Calculated properties

Q: What does r2SCAN + Kubo-Greenwood on PBEsol geometries give for O atoms randomly occupying interstitial sites in tetragonal Al3Ru2 (I4/mmm) (concentration of 6.0 per 100 host sites, no thermal vibrations, isotropic average) (remark: not checked against measurements; a cell changed shape, which a film might not allow)?
A: The ρ0 is 77.5 μΩ cm and the ratio of residual resistivity ρ0 to defect content is 13 μΩ cm per % of sites.